DFT results

Task: estimate the PBEsol+DMFT result for CrCoP₂(010) surface in No. 11 (9.2 Å film).
Answer: largest lasting moment of a d shell in the paramagnet 1.480 μB and largest instantaneous moment of a d shell 2.410 μB

Task: estimate the WC result for TaSi in No. 198.
Answer: density of states within about 0.2 eV of the Fermi level 0.329 states/eV per atom

Task: estimate the BEEF-vdW result for a neutral magnesium vacancy in Sc₃MgN in No. 221 (35-atom cell).
Answer: density of states within about 0.4 eV of the Fermi level 0.876 states/eV per atom

Q: What does r²SCAN give for a (101) film of Pt4AgCu5 (about 8 Å thick ({501} on the underlying tetragonal axes), with Co for the outermost Cu)?
A: The magnetic moment is 0.2 μB/atom.

Task: estimate the optPBE-vdW result for a neutral cobalt-on-tantalum antisite defect (16-fold site) in CoTa in No. 194 (36-atom cell, Co-rich) (remark: doubtful: it includes the strain energy of another functional's geometry).
Answer: formation energy 0.1 eV

Q: What does GGA-PBEsol give for AuPd₂RhMg₄(112̄0) surface in No. 166 (8.9 Å film)?
A: The work function is 4.2 eV.

Task: estimate the r²SCAN result for Ga₂Zn₂LaCa₂ in No. 166.
Answer: lattice constant a 4.430 Å, lattice constant c 32.21 Å, density 4.454 g/cm³, mean distance to the nearest neighbour 2.822 Å and shortest distance between two atoms 2.558 Å

Task: estimate the HISS result for a (100) film of In8Se (about 11 Å thick, with Al for the outermost In) (remark: doubtful: this k-mesh is coarse for a metal).
Answer: work function 4.2 eV

Q: What does r²SCAN give for RuLiO₃(112̄0) surface in No. 167 (5.1 Å film)?
A: The work function is 5.5 eV.

Q: What does LDA give for a neutral germanium-on-sulfur antisite defect (site 4 of 4) in LaKGeS₄ in No. 4 (28-atom cell, from the pure elements) (remark: doubtful: it includes the strain energy of another functional's geometry)?
A: The formation energy is 3.8 eV.

Task: estimate the HSE06+D3 result for CuC₄N₃ in No. 46.
Answer: calculated band gap 4.2 eV

Q: What does r²SCAN give for Al₄Fe₅Si(110) surface in No. 123 (4.0 Å film)?
A: The magnetic moment is 1.2 μB/atom.